amorphous-phase InGaZnO4, O atom (bonded to 1 In and 3 Zn; 3.00 Å from the defect) at interstitial H (charge -1; as H on metal; nearest metals Zn at 1.7 Å, Zn at 1.7 Å, Ga at 2.2 Å, In at 2.8 Å and In at 3.0 Å) by r2SCAN meta-GGA (remark: such values missed their lab check; a learned potential made the glass; usually not the lowest form at this charge) -> C_Q(¹⁷O) -1.05 MHz, quadrupolar asymmetry parameter η_Q 0.50
pair of neutral He and N atoms in vacuum, lowest electronic state found, relative to the separate atoms by scalar-relativistic PBE0 (remark: not checked against measurements) -> pair interaction energy at an interatomic distance of 0.05 Å 3041.6 eV, pair interaction energy at an interatomic distance of 0.07 Å 1969.5 eV, pair interaction energy at an interatomic distance of 0.1 Å 1208.5 eV, pair interaction energy at an interatomic distance of 0.125 Å 874.1 eV, pair interaction energy at an interatomic distance of 0.15 Å 660.8 eV, pair interaction energy at an interatomic distance of 0.2 Å 406.8 eV
perovskite SrTiO3 with 2 Y substituting for Sr and 1 Sr vacancy per 8 formula units, lowest arrangement found, stress-free, space group Pmm2, pseudocubic axes a ≤ b ≤ c by r2SCAN+rVV10 (remark: this method missed its lab check; the cell is polar, so this may be a frozen ferroelectric's response; omits the quantum motion that keeps real SrTiO3 non-polar) -> soft TO mode frequency for E ∥ a 97 cm^-1, soft-mode frequency along the b axis 98 cm^-1, ω_soft (E ∥ c) 171 cm^-1, soft-mode fraction of the ionic dielectric constant along a 0.21, soft-mode dielectric strength normalised to the sum over all polar phonons (E ∥ b) 0.22, c-axis soft-mode contribution normalized to the c-axis ionic dielectric constant 0.13
amorphous Si3N4 with 4.3×10¹⁴ cm⁻² NH2 and 4.3×10¹⁴ cm⁻² NH, reaction [C6H5S]* + HfCp(NMe2)3 → NMe2* + [C6H5S]Hf(C5H5)(NMe2)2 (HfCp(NMe2)3 = (cyclopentadienyl)tris(dimethylamido)hafnium) at a full inhibitor layer of benzenethiol (bound by PhSH + NH2* → C6H5S* + NH3; 3.4 per nm²), less one molecule per cell,, 1.16 nm² cell, gas at 10 Pa by transition-state theory on rev-vdW-DF2//r2SCAN+rVV10 (remark: not checked against measurements; from a constrained structure, not a true saddle; its edge-sharing tetrahedra may be unusually reactive; one patch of a glass that a learned potential made; the slab has a lower form; with estimated vibrations) -> log10 of the forward rate constant from the adsorbed state (s⁻¹) at 250 °C -29.8
decomposition of adsorbed CHCO to adsorbed CH and adsorbed CO on the W(110) surface by rev-vdW-DF2 (remark: not checked against measurements) -> reaction energy for separately adsorbed reactants and products -0.30 eV
pair of neutral Co and Tc atoms in vacuum, lowest electronic state found by scalar-relativistic r2SCAN -> ε_HOMO(R = 2 Å) -4.47 eV
dried amorphous SiO2, with strained, exposed Si and 1.4 free OH per nm², intact adsorbed 1,3-dimethylimidazol-2-ylidene, coverage 0.69 per nm² by r2SCAN on r2SCAN+rVV10 geometries (remark: one small patch, and a learned potential made the glass; the surface is metastable, as it has a lower form) -> change in vacuum level on adsorption (after minus before) -1.49 eV
diamond cubic Si (space group Fd-3m), interstitial Cr, charge +1, spin 5/2, about Td symmetry, nucleus: Si with 4 Si at 2.35 to 2.36 Å, 4.53 Å from the atom with the most spin, mean of 12 alike by PBEsol on HSE06 geometries (remark: the isotropic part lacks core polarization) -> ²⁹Si isotropic hf coupling (A_xx + A_yy + A_zz)/3 -3.14 MHz, anisotropic part b of the silicon-29 hyperfine interaction (where A∥ = a + 2b) -0.17 MHz
trigonal tantalum heminitride (space group P-3m1, No. 164), random distribution of Cl on the N sublattice, 6.1 per 100 lattice sites, or 18% of the N sites, atoms at rest, averaged over directions by r2SCAN + Kubo-Greenwood on PBEsol geometries (remark: not checked against measurements; many defects may have changed form on relaxing; not fully relaxed) -> residual resistivity ρ_0 106 uOhm cm, concentration-normalised residual resistivity of the defects 17 μΩ cm per % of sites
OH-terminated wz-CoO(0001), 5.7 bridge-bonded OH per nm², a model for cobalt's native oxide, reaction O-H* + HfCl4 → O-HfCl3* + HCl at a full inhibitor layer of acetylacetone (enol) (bound by Hacac + OH* → C5H7O2* + H2O; 2.8 per nm²), 1.40 nm² cell, gas at 10 Pa by transition-state theory on HSE06-D3(BJ)//r2SCAN+rVV10 (remark: not checked against measurements; from a constrained structure, not a true saddle; the products lie above the transition state; with estimated vibrations) -> lg(r_net / s⁻¹) per site, competing pathways excluded, T = 150 °C 3.1, lg(r_net / s⁻¹) per site, competing pathways excluded, T = 250 °C 4.1, lg(r_net / s⁻¹) per site, competing pathways excluded, T = 350 °C 4.1
amorphous In-Ga-Zn-O (In:Ga:Zn = 5:1:3), O atom (bonded to 3 In; 3.27 Å from the defect) at interstitial H (charge -1; as H on metal; nearest metals In at 2.0 Å, In at 2.1 Å, In at 2.3 Å, Zn at 2.8 Å and Ga at 3.4 Å) by HSE06 on r2SCAN geometries (remark: such values missed their lab check; a learned potential made the glass; usually not the lowest form at this charge) -> C_Q(¹⁷O) 5.13 MHz
cubic columbium (space group Im-3m, No. 229), isolated 0.23 nm thick (110) slab, 1 atomic layer, 300 K, current along [1-1-1] by PBEsol + non-self-consistent spin-orbit coupling on rescaled r2SCAN geometries (remark: not checked against measurements) -> width-normalised Sharvin conductance G_Sh/W 7.29 G₀/nm, Sharvin conductance per unit area 2.43 ×10¹⁵ S/m², (G_bal/A)/(G_bal/A)_bulk 1.27, ratio of electrical conductivity to that of the bulk for a common constant relaxation time 1.30
cubic tantalum(IV) carbide (space group Fm-3m, No. 225), oxygen hopping between interstitial positions by PBEsol on rescaled r2SCAN geometries (remark: not checked against measurements) -> migration energy for three-dimensional diffusion excluding zero-point energy 0.87 eV, ZPE-corrected 3D migration barrier (ZPE from r2SCAN) 0.83 eV
fragmentation pathway [SeOBr]⁺ → SeBr + [O]⁺ (gas phase) by ωB97M-V//ωB97X-D3(BJ) (remark: not checked against measurements) -> energy of dissociation at 0 K 8.12 eV
SiBr4 adsorbed on Mo/Si-terminated tetragonal MoSi2(110) by detailed balance with unit sticking on r2SCAN+rVV10//rev-vdW-DF2 (remark: the same calculation in rev-vdW-DF2 missed its lab check on binding energies) -> desorption rate constant at 200 °C, log10(k/s⁻¹) -8.1, desorption rate constant at 300 °C, log10(k/s⁻¹) -3.9, desorption rate constant at 400 °C, log10(k/s⁻¹) -1.0
zinc-blende GeSi (space group F-43m), Mg on Si's site, ordered model, charge -2 by HSE06 hybrid DFT -> diagonal element of the isotropic on-site force-constant matrix of Mg 8.6 eV/Å²
clean Ru(0001), reaction Ru(dmbd)(CO)3 → Ru(dmbd)(CO)2* + CO* (Ru(dmbd)(CO)3 = tricarbonyl(2,3-dimethylbutadiene)ruthenium) at a full inhibitor layer of acetylacetone (enol) (bound by Hacac → C5H7O2* + ½ H2; 2.5 per nm²), 1.57 nm² cell by r2SCAN+rVV10 (remark: not checked against measurements; the inhibitors move aside, over an unknown barrier) -> energy of the adsorbed products relative to the separated reactants -1.29 eV
monoclinic HfO2 (space group P21/c), S on O's site, threefold O site, neutral, S relaxed off the site, 1e20 defects/cm³, averaged over directions by PBEsol (partly with r2SCAN force constants) + T-matrix and Boltzmann transport (remark: the same calculation in r2SCAN missed its lab check; the host's anharmonic force constants fit less well than usual) -> phononic thermal conductivity k_ph at 200 K 17.0 W/mK, phononic thermal conductivity k_ph at 400 K 8.51 W/mK, phononic thermal conductivity k_ph at 600 K 5.89 W/mK
aqueous cleavage of the Si-Si bond of Si(OSiH3)(SiH3)2-SiH3 (a cluster model of silicon under its native oxide) by water, 3 further explicit waters, in pure water, associative path by ωB97M-V/SMD//B3LYP-D4 (remark: this method missed its lab check; a lower path may exist) -> gas-phase electronic energy term in the Gibbs free energy barrier ΔG‡ at 25 °C 120.4 kJ/mol, continuum solvation contribution to the Gibbs energy of activation at 25 °C -62.5 kJ/mol, ΔZPE‡ at 25 °C 2.0 kJ/mol, thermal correction to ΔH‡ at 25 °C (ZPE not included) -1.9 kJ/mol, −TΔ‡S (25 °C) 49.3 kJ/mol
F-terminated amorphous Al2O3 (7.2 F nm⁻²), surface Al atom (bonded to 2 F and 2 O; 1.0 Å below the surface's top heavy atom) by PBEsol ΔSCF on r2SCAN+rVV10 geometries (remark: its lab check passed, but had no case like this; one small patch, and a learned potential made the glass; the surface is metastable, as it has a lower form) -> binding energy offset of the aluminum 2p3/2 photoemission peak from the substrate's own peak 0.01 eV
C (space group Fd-3m), In migration by the vacancy mechanism, path: the lowest for long-range travel, on C's site, paired with a vacancy of C, charge +1 by HSE06 hybrid DFT (remark: the same calculation in r2SCAN missed its lab check) -> lowest eigenvalue of the saddle-point elastic dipole tensor relative to the orientation-averaged ground state (positive for lattice expansion) -17.4 eV, intermediate principal value of the saddle-point elastic dipole tensor relative to the orientation-averaged ground state (positive = expansive) 20.6 eV, largest eigenvalue of ΔP_ij = P_ij(saddle) − ⟨P_ij(ground state)⟩ averaged over orientations (positive for lattice expansion) 60.4 eV
hcp strontium by r2SCAN + Boltzmann transport with electron-phonon scattering (remark: this method missed its lab check on Hall coefficients for a constant mean free path) -> weak-field ordinary Hall coefficient at 295 K with the magnetic field along the a axis 2.63 ×10⁻¹⁰ m³/C, normal Hall coefficient at 295 K in a weak magnetic field parallel to c (negative for n-type conduction) 3.60 ×10⁻¹⁰ m³/C, direction-averaged ordinary low-field Hall coefficient R_H at 295 K (negative for electrons) 2.95 ×10⁻¹⁰ m³/C, phonon-limited Hall mobility at 295 K from direction-averaged transport coefficients 26 cm²/(V s)
amorphous indium-zinc oxide (1:1 In:Zn), Zn atom (bonded to 4 O at 1.95 to 2.02 Å), defect-free, quenched sample 2 by r2SCAN meta-GGA (remark: such values missed their lab check; a learned potential made the glass; the sign means little, as η is near 1) -> zinc-67 quadrupolar coupling C_Q -14.4 MHz, quadrupolar asymmetry parameter η_Q 0.95
wurtzite AlN with In on 16.7% of the cation sites, (0001) film at -3% biaxial strain, one quasi-random Al40In8N48 cell, single domain by r2SCAN+rVV10 (remark: not checked against measurements) -> stiffness coefficient C11 415 GPa, stiffness coefficient C12 177 GPa, stiffness coefficient C13 114 GPa, stiffness coefficient C33 438 GPa, stiffness coefficient C44 93 GPa
monoclinic Al8Mo3 (space group C2/m, No. 12), paired Al and Mo vacancies, cell with β = 101° by r2SCAN meta-GGA (remark: this method missed its lab check on diffusion in compounds; a lower path may exist; uses lower magnetic states in which it wasn't relaxed; the path runs obliquely to this direction) -> E_m (∥ a) 3.78 eV, diffusion activation energy Q along the a axis, defect formation plus migration, stoichiometric composition at 300 °C 6.91 eV, a-direction migration barrier E_m (reference: lowest metastable intermediate on the path) 3.42 eV
gas-phase reaction cyclo[C(CCH)CHCHCHCHCH] → cyclo[C(CCH)CHCCCHCH] + H2 by r2SCAN-D4//PBE0-D3(BJ) (remark: not checked against measurements) -> ΔH_rxn at 298 K 398.0 kJ/mol
gas-phase reaction of Ir(acac)(CO)2 with SiH2Cl2 to give IrH(CO)2 and SiHCl2OC(CH3)(CHC(CH3)(O)) by ligand exchange, acac: acetylacetonate by ωB97X-D3(BJ) -> bond length r(Ir–O) (reactant 1, reacting bond) 2.04 Å, Mayer bond order of the first reactant's reacting iridium–oxygen bond 0.94, Hirshfeld charge of Ir in the first reactant 0.09 e, Si–H bond length (reacting bond, second reactant) 1.47 Å, second-reactant Mayer bond order for the Si–H bond that undergoes reaction 0.94, Hirshfeld atomic charge q(Si) in the second reactant 0.35 e
amorphous In-Ga-Zn-O (In:Ga:Zn = 2:1:1), O atom (bonded to 4 In; 3.02 Å from the defect) at interstitial H (charge -1; as H on metal; nearest metals In at 1.8 Å, Ga at 2.4 Å, In at 2.6 Å, In at 3.2 Å and Zn at 3.4 Å) by HSE06 on r2SCAN geometries (remark: such values missed their lab check; a learned potential made the glass; usually not the lowest form at this charge; includes a lasting rearrangement of the glass) -> C_Q(¹⁷O) -1.21 MHz
H interstitial near the Si(001) interface with Si3N4, 0.5 Å into the Si from interface 1, bonded to 1 N at charge +1, bonded to 2 Si at charge -1 by HSE06 hybrid DFT (remark: one site in one model; one charge is only metastable; the H stays a proton, with its electrons on the stack's own atoms; this method missed its lab check; includes rebonding) -> vertical CTL (0 → +1) referenced to the Si VBM 0.22 eV, reorganisation energy released in charge state +1 after vertical charge transition from 0 1.45 eV, mass-weighted displacement ΔQ between charge states +1 and 0 9.5 amu^½ Å
4H-carborundum, complex formed by phosphorus replacing silicon and a vacancy on the silicon sublattice, 4H polytype, charge -3, on the Si site with 4 C at 1.88 to 1.89 Å and the Si site with 4 C at 1.89 to 1.90 Å, atom: P with 4 C at 1.69 to 1.85 Å, part of the defect by r2SCAN meta-GGA -> QTAIM atomic charge of P in the ground state 2.37 e
Si3Ge (P-4m2) doped with arsenic to 3.8×10²⁰ cm⁻³ (3.12% of the germanium sites), ordered alloy, periodic array of neutral dopants, at the undoped r2SCAN lattice, no spin-orbit coupling by r2SCAN meta-GGA (remark: not checked against measurements) -> number of delocalised electrons contributed per dopant 1
homogeneous gas-phase protolytic reaction between Ga(CH3)3 and N2H4 producing Ga(NH2NH)(CH3)2 and CH4 by ωB97X-D3(BJ) -> ΔS_rxn at 298 K and 1 bar -24.3 J/(mol K), zero-point vibrational energy contribution to the heat of reaction -1.1 kJ/mol